Computed values

orthorhombic MoCS (Cmc21, No. 36), (010) surface, 5.0 Å film | PBEsol | density of states N(E) averaged over approximately EF ± 0.2 eV: 0.307 states/eV per atom
tetragonal CrTaC2 (chromium tantalum carbide) (P4/mmm, No. 123), (110) surface, 10.8 Å film | HSE06 | density of states N(E) averaged over approximately EF ± 0.2 eV: 0.173 states/eV per atom | spin polarization near EF: 39.51 % | largest atomic spin magnetic moment: 2.554 Bohr magnetons
tetragonal NdRu2Ge2 (neodymium ruthenium germanide) (I4/mmm, No. 139), (100) surface, 4.2 Å film | PBEsol | density of states N(E) averaged over approximately EF ± 0.2 eV: 1.105 states/eV per atom
rhombohedral Ba4Au3 intermetallic (R-3m, No. 166) | PBEsol+SOC | density of states N(E) averaged over approximately EF ± 0.2 eV: 0.831 states/eV per atom
tetragonal Ti5AlPb2 intermetallic (I4/mcm, No. 140), (100) surface, 10.6 Å film | r2SCAN | density of states N(E) averaged over approximately EF ± 0.2 eV: 1.242 states/eV per atom
orthorhombic Ta3NbP4 (tantalum niobium phosphide) (Imm2, No. 44), (100) surface, 4.9 Å film | PBEsol | density of states N(E) averaged over approximately EF ± 0.2 eV: 0.870 states/eV per atom
monoclinic V6Mo2Mn intermetallic (C2/m, No. 12), (010) surface, 8.5 Å film | HSE06 | density of states N(E) averaged over approximately EF ± 0.2 eV: 0.666 states/eV per atom
MnGe2 (I4/mcm) | MS0 | density of states N(E) averaged over approximately EF ± 0.2 eV: 0.439 states/eV per atom | spin polarization near EF: -17.26 % | largest atomic spin magnetic moment: 2.325 Bohr magnetons
PtNiGe2 (P21/m), (010) surface, 9.0 Å film | r2SCAN | density of states N(E) averaged over approximately EF ± 0.2 eV: 0.472 states/eV per atom
AlB2-type ZrB2 (P6/mmm), (10-11) surface, 12.9 Å film | WC | density of states N(E) averaged over approximately EF ± 0.2 eV: 0.224 states/eV per atom
orthorhombic Au2Ag3 intermetallic (Immm, No. 71), (001) surface, 14.3 Å film | PBEsol | density of states N(E) averaged over approximately EF ± 0.2 eV: 0.269 states/eV per atom
orthorhombic Y2IrNi intermetallic (Amm2, No. 38), (010) surface, 7.7 Å film | MGGAC | density of states N(E) averaged over approximately EF ± 0.2 eV: 0.567 states/eV per atom
IrCo3Ni2 (P3m1) | HSE06 | density of states N(E) averaged over approximately EF ± 0.2 eV: 0.348 states/eV per atom | spin polarization near EF: -30.94 %
tetragonal Sr2CoOsO6 | PBEsol | density of states N(E) averaged over approximately EF ± 0.2 eV: 0.829 states/eV per atom | spin polarization near EF: 17.94 % | largest atomic spin magnetic moment: 2.578 Bohr magnetons
tetragonal Ir2PdGa3 intermetallic (P4/mmm, No. 123), (110) surface, 8.2 Å film | v2-sregTM (remark: doubtful) | density of states N(E) averaged over approximately EF ± 0.2 eV: 0.522 states/eV per atom
trigonal Zr2TaC2N (P3m1, No. 156), (11-20) surface, 9.7 Å film | r2SCAN | density of states N(E) averaged over approximately EF ± 0.2 eV: 0.340 states/eV per atom
rhombohedral Mo3N2 (molybdenum nitride) (R-3c, No. 167), (10-11) surface, 8.3 Å film | HSE06 | density of states N(E) averaged over approximately EF ± 0.2 eV: 0.488 states/eV per atom
trigonal RhCo intermetallic (P-3m1, No. 164), (10-10) surface, 4.5 Å film | HSE06 (remark: doubtful: the cells may be in different spin or electronic states, so their differences needn't come from the stated change) | density of states N(E) averaged over approximately EF ± 0.2 eV: 0.295 states/eV per atom | spin polarization near EF: -18.36 % | largest atomic spin magnetic moment: 2.258 Bohr magnetons
orthorhombic TaMoSe4 (tantalum molybdenum selenide) (Pmma, No. 51), freestanding sheet, 2 layers | rVV10 | density of states N(E) averaged over approximately EF ± 0.2 eV: 0.619 states/eV per atom
tetragonal MgLaIrGe2 (magnesium lanthanum iridium germanide) (I-4m2, No. 119), (100) surface, 6.2 Å film | r2SCAN+SOC | density of states N(E) averaged over approximately EF ± 0.2 eV: 0.640 states/eV per atom
orthorhombic Co3NiCu3 intermetallic (Imm2, No. 44) | PBEsol | density of states N(E) averaged over approximately EF ± 0.2 eV: 0.836 states/eV per atom | spin polarization near EF: -57.99 % | modulus of rigidity (Hill average): 88.03 GPa | E_Hill: 230.8 GPa | largest atomic spin magnetic moment: 1.688 Bohr magnetons | Poisson's ratio (Voigt–Reuss–Hill average): 0.311
orthorhombic TiSi (titanium silicide) (Cmmm, No. 65), (100) surface, 16.2 Å film | HSE06 (remark: doubtful) | density of states N(E) averaged over approximately EF ± 0.2 eV: 0.415 states/eV per atom
PtHg (P4/mmm), (110) surface, 4.2 Å film | PBEsol (remark: doubtful) | density of states N(E) averaged over approximately EF ± 0.2 eV: 0.525 states/eV per atom
WMoSiGe3 (Cm), (010) surface, 4.9 Å film | HSE06 | density of states N(E) averaged over approximately EF ± 0.2 eV: 0.324 states/eV per atom
tetragonal ScTa2Ga4 intermetallic (I4/mmm, No. 139) | r2SCAN-L | density of states N(E) averaged over approximately EF ± 0.2 eV: 0.374 states/eV per atom
monoclinic In3SnBi intermetallic (C2/m, No. 12), (110) surface, 8.3 Å film | TASK | density of states N(E) averaged over approximately EF ± 0.2 eV: 0.290 states/eV per atom
SrMgPdSi2 (I-4m2) | r2SCAN+rVV10 | density of states N(E) averaged over approximately EF ± 0.2 eV: 0.297 states/eV per atom
rhombohedral Ru3PtGa4 intermetallic (R-3m, No. 166), (10-10) surface, 4.9 Å film | r2SCAN+D3(BJ) | density of states N(E) averaged over approximately EF ± 0.2 eV: 0.860 states/eV per atom
hexagonal Zr4C2TeSe (P-6m2, No. 187), (11-20) surface, 3.5 Å film | HSEsol | density of states N(E) averaged over approximately EF ± 0.2 eV: 0.589 states/eV per atom
tetragonal CaCo2B2N (I4/mmm, No. 139), (100) surface, 5.1 Å film | r2SCAN+rVV10 | density of states N(E) averaged over approximately EF ± 0.2 eV: 0.369 states/eV per atom | spin polarization near EF: -13.72 % | largest atomic spin magnetic moment: 1.299 Bohr magnetons
orthorhombic La2AlSi (lanthanum aluminum silicide) (Amm2, No. 38) | r2SCAN+SOC | density of states N(E) averaged over approximately EF ± 0.2 eV: 0.858 states/eV per atom | average vF: 2.648 10⁵ m/s
monoclinic SrAg3Ga2 intermetallic (C2/m, No. 12), (110) surface, 4.1 Å film | r2SCAN | density of states N(E) averaged over approximately EF ± 0.2 eV: 0.559 states/eV per atom